When Cd31Be8NbTe40 (P1) is calculated with r2SCAN+rVV10, the heat of formation is -0.47 eV atom⁻¹. We ran DD-RSH-CAM with spin-orbit coupling on Rb3TaO4 (Pnma) and found that its computed band gap is 7.59 eV. When Ag6SnO4(SO4) (I41/amd) is calculated with r2SCAN meta-GGA, the heat of formation is -0.77 eV atom⁻¹. When the (106) surface plane of CuCdAlTe3 (I-42d) is calculated with r2SCAN meta-GGA, the γ_surf is 0.38 J m-2.